Calculated properties

1. ordered Cd$_{0.25}$Zn$_{0.75}$Se$_{0.5}$Te$_{0.5}$(010) [No. 8], d$_{slab}$ = 8.4 Å: GGA-PBEsol calculated direct band gap 1.799 eV
2. Li$_{2}$PdBr$_{6}$ [No. 162], 2D form, 3-layer stack: HSEsol calculated direct band gap 2.239 eV
3. cubic Rb$_{3}$Bi [No. 225]: HSE calculated direct band gap 0.604 eV
4. ordered Sn$_{0.75}$Ge$_{0.25}$S$_{0.25}$Se$_{1.75}$ [No. 8]: EV93 calculated direct band gap 0.905 eV
5. Li$_{3}$BrI$_{2}$(010) [No. 44], d$_{slab}$ = 13.1 Å: HSE12s calculated direct band gap 5.383 eV
6. In3GaTeSe3 [Pm], sheet, 1 layer: rev-vdW-DF2 calculated direct band gap 1.592 eV
7. Cu$_{2}$AlBS$_{4}$(100) [No. 82], d$_{slab}$ = 10.1 Å: r²SCAN+rVV10 calculated direct band gap 1.202 eV
8. Pb3SnSe4 [P4/mmm], (110) surface, 9.1 Å film: HSE calculated direct band gap 0.873 eV
9. Li2BaSrBi2 [P-3m1]: HSE12s calculated direct band gap 1.138 eV
10. Sn$_{2}$PtS$_{6}$ [No. 148]: TASK calculated direct band gap 2.396 eV
11. Cs$_{2}$TeCl$_{4}$I$_{2}$(101) [No. 139], d$_{slab}$ = 6.3 Å: HISS+SOC calculated direct band gap 2.994 eV
12. AgPSe(100) [No. 62], d$_{slab}$ = 12.3 Å: HISS+SOC (remark: doubtful) calculated direct band gap 0.525 eV